Stillinger-Weber (force field) gives Cd2HgS3 (space group Imm2, No. 44) (under biaxial strain of -0.75% in the (001) plane) a strain energy of 0.948 meV/atom and a mean in-plane stress σ∥ (positive = tensile) of -0.819 GPa.
optB88-vdW gives 2H-WSe2 (space group P63/mmc) (-1% biaxial strain in the (0001) plane) a strain energy of 2.930 meV/atom and a mean in-plane stress σ∥ (positive = tensile) of -2.227 GPa.
PET-OMat-S (machine-learned potential) predicts that RuCo4Ni2 (space group Cm) (-0.8% biaxial strain in the (010) plane) has a strain energy of 1.662 meV/atom and a mean in-plane stress σ∥ (positive = tensile) of -2.931 GPa.
DFT-PBEsol gives ZnSe (zinc monoselenide) (uniaxially strained by +1% along [111]) a strain energy of 0.624 meV/atom and a uniaxial stress (+ tensile, − compressive) of 0.981 GPa.
MACE-MPA-0 (machine-learned potential) predicts that Li2MnF6 (lithium hexafluoromanganate(IV)) (space group P-31c, No. 163) (uniaxially strained by +3% along [0001]) has a strain energy of 1.822 meV/atom and a uniaxial stress (+ tensile, − compressive) of 1.719 GPa.
MACE-MPA-0+D3(BJ) (machine-learned potential) predicts that hexagonal zinc telluride (space group P6_3mc, No. 186) (under biaxial strain of -0.5% in the (0001) plane) has a strain energy of 0.460 meV/atom and a mean in-plane stress σ∥ (positive = tensile) of -0.519 GPa.
PET-OMAD-S (machine-learned potential) gives Hf2Zr3TiN6 (space group P3m1) (-3.6% biaxial strain in the (0001) plane) a strain energy of 37.57 meV/atom and a mean in-plane stress σ∥ (positive = tensile) of -16.02 GPa.
DFT-PBE gives H3AlO3 (space group P2_12_12_1, No. 19) (under biaxial strain of -2% in the (001) plane) a strain energy of 4.986 meV/atom and a mean in-plane stress σ∥ (positive = tensile) of -5.378 GPa.
DFT-PBE predicts that baddeleyite titanium(IV) oxide (under biaxial strain of -0.8% in the (001) plane) has a strain energy of 1.532 meV/atom and a mean in-plane stress σ∥ (positive = tensile) of -3.084 GPa.
Stillinger-Weber (force field) gives Cd3STe2 (space group I-4m2, No. 119) ((100) plane strained biaxially by +2%, remaining dimensions unchanged) a strain energy of 8.421 meV/atom and a mean in-plane stress σ∥ (positive = tensile) of 2.122 GPa.
DFT-PBE predicts that ZnSiN2 (space group P3m1) (+0.75% biaxial strain in the (0001) plane) has a strain energy of 1.348 meV/atom and a mean in-plane stress σ∥ (positive = tensile) of 2.779 GPa.
SevenNet-0 (machine-learned potential) predicts that GdZnTl (space group P6_3/mmc, No. 194) (under biaxial strain of +0.8% in the (0001) plane) has a strain energy of 0.593 meV/atom and a mean in-plane stress σ∥ (positive = tensile) of 0.493 GPa.